{"formula": "near-interface oxygen interstitial in a-Al2O3/bixbyite-In2O3(001)", "case": "2.7 Å into the amorphous Al2O3 from interface 2, bonded to 1 Al + 1 In + 1 O at charge +2, bonded to 2 Al + 2 In at charge -2", "xc": "HISS", "remark": "one site in one model; shallow levels aren't counted; includes a wider rearrangement of the stack; the defect moves or rebonds away from this site; its depth differs with its charge", "stable charge with the Fermi level at the VBM of bixbyite In2O3 [e]": 2, "stable charge with the Fermi level at the CBM of bixbyite In2O3 [e]": -2}